- Si_3≡Si• plus O near the Si(001) interface with nitrided SiO₂, 1.4 Å into the Si from interface 1: HISS (remark: one site in one model; the site was built around H, so may be tight; a lower structure may be missing; the passivant also bonds to other atoms; the defect moves or rebonds away from this site; not checked against measurements) energy change on passivation, with atoms exchanged with O₂ molecules and the Fermi level at the centre of the silicon band gap (negative if energy is released) -3.26 eV, defect passivation reaction energy from H₂O evolving H₂, exothermic negative, E_F at midgap of Si -0.50 eV
- an As vacancy with added O near the interface of Al2O3 on As-terminated In0.5Ga0.5As(001), 1.1 Å into the In0.5Ga0.5As from interface 1, the upper As-terminated (001) face of In0.5Ga0.5As against Al2O3: r²SCAN (remark: one site in one model; not checked against measurements) ΔE_rxn for passivation at E_F = (E_C + E_V)/2 of In₀.₅Ga₀.₅As (molecular O₂ reservoir, negative = exothermic) -3.63 eV, passivation reaction energy (negative if exothermic) from H2O, releasing H2 (Fermi level at mid-gap of In0.5Ga0.5As) -1.14 eV